- AlAs6BIn4 (C222, #21): PET-OMAD-S (machine-learned potential) bulk modulus 64 GPa
- fluorite CdF2 (Fm-3m): SevenNet-0 (machine-learned potential) bulk modulus 88 GPa [measured: bulk modulus = 105.4 GPa (adiabatic)]
- Al2NiRh (P4/mmm, #123): PBEsol bulk modulus 191 GPa
- Co3Ge2SiZr3 (P-6, #174): PET-OMat-S (machine-learned potential) bulk modulus 156 GPa
- C4Cr3Ta3 (P3m1, #156): MACE-MPA-0 (machine-learned potential) bulk modulus 249 GPa
- ordered PbZr0.5Ti0.5O3 (P4/mmm, #123): PET-OMat-S (machine-learned potential) bulk modulus 161 GPa [measured: PbZr0.5Ti0.5O3 (alloy): bulk modulus = 76 GPa (ceramic, sample possibly porous)]
- W (Im-3m): LDA bulk modulus 345 GPa [measured: bulk modulus = 323.2 GPa (300 K)]
- ordered Ti0.5Zr0.5C (P4/nmm, #129): SevenNet-l3i5 (machine-learned potential) bulk modulus 217 GPa
- CoRh (Imma, #74): MACE-MPA-0 (machine-learned potential) bulk modulus 222 GPa
- LiNaTe (P4/nmm, #129): LDA bulk modulus 28 GPa
- CdLi3 (Fm-3m, #225): PW91 bulk modulus 23 GPa
- Co3NiTi4 (Im-3m): PET-OMat-S (machine-learned potential) bulk modulus 151 GPa
- Ga2InSb3 (P63mc, #186): PBE bulk modulus 41 GPa
- Au4Co2Fe (R-3m, #166): EAM (force field) bulk modulus 169 GPa
- Pd6Ge2Si (P-6): PET-OMat-S (machine-learned potential) bulk modulus 145 GPa
- SeSn3Te2 (P-3m1, #164): PBEsol bulk modulus 50 GPa
- Cd2HgSTe2 (P3m1, #156): r²SCAN bulk modulus 45 GPa
- BiMn2SbSr (P3m1, #156): MACE-MPA-0 (machine-learned potential) bulk modulus 37 GPa
- Co2Fe3MnPd2 (P4mm, #99): PET-OMat-S (machine-learned potential) bulk modulus 163 GPa
- ordered HgS0.5Te0.5 (P3m1, #156), on the lattice of Cd2STe: PET-MAD-S 1.6+D3(BJ) (machine-learned potential) bulk modulus 53 GPa
- Li2MnO4Zn (P-6m2, #187): PET-OMat-S (machine-learned potential) bulk modulus 101 GPa
- CoNi3Sn4 (R3, #146): PBE bulk modulus 102 GPa
- BiSe4Ta (C2/c, #15): PET-MAD-S 1.6 (machine-learned potential) (remark: doubtful: it relaxed to a cell whose proportions differ from the given one's by over 8%) bulk modulus 26 GPa
- YAlO3 (yttrium monoaluminate) (R-3c, #167): MACE-MPA-0+D3(BJ) (machine-learned potential) (remark: doubtful: the cell is unstable against strain in DFT) bulk modulus 201 GPa [measured: YAlO3 (Pnma): bulk modulus = 192 GPa]